First-principles data

AlRhTa [Imma], using the TaCuAl cell parameters by PBEsol => D(E) averaged from about 0.2 eV below to about 0.2 eV above EF 0.964 states/eV per atom
B3N2As [I-4m2], +1.5% uniaxial strain along [110] by PBEsol => lowest zone-center optical phonon frequency (negative if imaginary) 254.4 1/cm, average lattice thermal conductivity at room temperature 99.12 W/m-K, basal-plane (⊥ c) lattice thermal conductivity at room temperature 117.3 W/m-K, average κL at room temperature (isotopically pure) 103.1 W/m-K
YInSc₂N₄ [C2/m] by GW (G₀W₀@r2SCAN) => calculated smallest valence-to-conduction band gap at the same k-point 2.139 eV
Mg₂ScTi₃C₂Sn₂ [Fmmm] by SevenNet-0 (machine-learned potential) => modulus of rigidity (Hill average) 46.74 GPa, Hill-averaged Young's modulus 125.6 GPa, highest phonon frequency at q = 0 for the cell used in the calculation 542.6 1/cm, mixing enthalpy with respect to P4/mmm MgSc₂CSn and P4/mmm MgTi₂CSn 5.183 meV per atom, ν (Hill average) 0.344, polycrystalline longitudinal elastic wave velocity vl 6.235 km/s
Cs₃FrBr₄ [Cmmm] by HSE06 => calculated electronic band gap 5.29 eV
Pb₄SnS₂Te₃ [Cm] by r2SCAN => cell volume per atom 31.4 Å^3/atom
Ga₃La₂Ge [Pmm2] by HSE06 => D(E) averaged from about 0.2 eV below to about 0.2 eV above EF 0.309 states/eV per atom
CdInIr₂ [P4/mmm] by HSE06 => D(E) averaged from about 0.2 eV below to about 0.2 eV above EF 0.237 states/eV per atom, average electron speed at the Fermi level 9.113 10⁵ m/s, modulus of rigidity (Hill average) 78.53 GPa, Hill-averaged Young's modulus 206.9 GPa, second-order elastic constant C11 254.3 GPa, second-order elastic constant C12 161.6 GPa
chalcopyrite SnBeAs₂ by r2SCAN => cell volume per atom 22.2 Å^3/atom
TiNH [F-43m] by PBEsol (remark: doubtful: the cell's symmetry or starting geometry may have kept it from a lower structure; without LO-TO splitting) => top zone-centre optical mode 1100 1/cm
ordered CaMgAu₂Al₀.₅Ga₀.₅ [C222] by HSE06 => D(E) averaged from about 0.4 eV below to about 0.4 eV above EF 0.384 states/eV per atom, highest phonon frequency at q = 0 for the cell used in the calculation 308.5 1/cm, mixing enthalpy with respect to I-4m2 CaMgAu₂Al and I-4m2 CaMgAu₂Ga -0.882 meV per atom
Al₅W₃ [Pmmm] by PBEsol => D(E) averaged from about 0.2 eV below to about 0.2 eV above EF 0.496 states/eV per atom